HSE06 predicts that Ba2 In1 O6 Os1 (Fm-3m) has a calculated least direct gap of 2.63 eV. HSE06 gives antimony sulfide bromide (SbSBr) (Pnma) a calculated least direct gap of 2.57 eV. Measurements on it find an optical gap of 2.22 eV (optical absorption). HSE06 gives Ag2 In2 S3 Se1 (C2) a calculated least direct gap of 1.34 eV and a calculated band gap with spin-orbit coupling of 1.33 eV. HSE06 predicts that Al1 Na1 P1 (C2/m) has a calculated least direct gap of 1.90 eV. r²SCAN gives Bi5 O12 Ru2 (C2/m) a calculated least direct gap of 0.78 eV and a calculated band gap with spin-orbit coupling of 0.65 eV. HSE06 predicts that C2 Ca3 F5 La1 N4 (Cm) has a calculated least direct gap of 5.63 eV, a density of 3.66 g/cm³ and an energy above competing phases of 41 meV/atom. HSE06 gives In2SiTe (I-42d) a calculated least direct gap of 1.10 eV. HSE06 gives S1 Si1 Te1 (C2/m) a calculated least direct gap of 2.42 eV. HSE06 gives Ba1 Ca2 P2 (P-3m1) a calculated least direct gap of 2.25 eV and a calculated band gap with spin-orbit coupling of 2.16 eV. HSE06 predicts that Ag3 Bi1 Te3 (R-3) has a calculated least direct gap of 1.40 eV. HSE06 gives BaZn(CO3)2 (R3) a calculated least direct gap of 5.69 eV. HSE06 predicts that Cu2ZnIn2S5 (Cm) has a calculated least direct gap of 1.16 eV. HSE06 predicts that Ti4O7 (P-1) has a calculated least direct gap of 1.59 eV, a density of 4.30 g/cm³ and an energy above competing phases of 19 meV/atom. Experiment gives it a density of 4.32 g/cm³ (triclinic, X-ray density). vdW-DF3-opt2 gives O1 Sb2 Se2 (C2/m) a calculated least direct gap of 0.73 eV. HSE06 predicts that CoC6H2O4N2·4H2O (P-1) has a calculated least direct gap of 3.13 eV. HSE06 predicts that HoTiO3Cl (C2/m) (remark: 4f levels left out) has a calculated least direct gap of 4.96 eV.